First-principles data

Q: What does r²SCAN+D3(BJ) give for SSc₂SeTe in Pm?
A: The hole mass (harmonic mean over directions) is 0.394 m_e.

Q: What does GGA-PBEsol give for AgCu₅Ni₂ in I4/mmm?
A: The lowest optical phonon at the zone centre (negative if imaginary) is 115.9 cm⁻¹.

Q: What does PBEsol+DMFT give for Cr₂Pt₂Ta₃Ti in I4mm?
A: The largest lasting moment of a d shell in the paramagnet is 0.099 μB, the largest instantaneous moment of a d shell is 1.763 μB and the mass enhancement of the quasiparticles is 1.071.

Q: What does PET-OMAD-S (machine-learned potential) give for Al₇P₆Sb in Cm?
A: The shear modulus (Hill average) is 39.25 GPa, the Young's modulus (Hill average) is 100.6 GPa, the Poisson's ratio (Hill average) is 0.281, the Vickers hardness (empirical estimate) is 5.927 GPa, the longitudinal speed of sound in a polycrystal is 6.859 km/s and the transverse speed of sound in a polycrystal is 3.782 km/s.

Q: What does r2SCAN meta-GGA give for Ba2CuO2F2 in I4/mmm (at 4 GPa)?
A: The lattice constant a is 3.868 Å, the lattice constant c is 14.35 Å, the density is 6.316 g/cm³, the mean distance to the nearest neighbour is 2.347 Å, the shortest distance from Cu to its first shell of neighbours is 1.934 Å and the longest distance from Cu to its first shell of neighbours is 1.934 Å.

Task: estimate the r2SCAN meta-GGA result for Ag₃AuCaIn₂Mg in R3m (R3m ordered phase, 50% dissimilar pairs).
Answer: density of states within about 0.4 eV of the Fermi level 0.305 states/eV per atom

Task: estimate the SevenNet-l3i5 (machine-learned potential) result for BaNiPb₃ in I4mm (remark: without LO-TO splitting).
Answer: highest zone-center phonon frequency 170 cm-1

Task: estimate the SevenNet-l3i5 (machine-learned potential) result for AgCu₇ in R3̄m.
Answer: lowest optical phonon at the zone centre (negative if imaginary) 36.49 cm⁻¹

Task: estimate the HSE06 hybrid DFT result for CHf₂Se MAX phase (remark: doubtful: it includes the strain energy of another functional's geometry).
Answer: formation energy -1.34 eV/atom

Task: estimate the HISS result for AlAu₂Mn in Pmmm (lattice parameters set to MnAu₂Ga values).
Answer: net magnetic moment 0.00 μB/atom
As measured, unstrained AlAu2Mn (L2_1, Fm-3m) has a saturation moment per atom of 1.05 μB.

Task: estimate the r2SCAN meta-GGA result for As₄La₅P in Immm.
Answer: lattice constant a 4.363 Å, lattice constant b 6.172 Å, lattice constant c 21.82 Å, density 5.795 g/cm³ and mean distance to the nearest neighbour 3.074 Å

Q: What does SevenNet-0 (machine-learned potential) give for Ag₆MgTa in P4/mmm?
A: The bulk modulus is 93 GPa.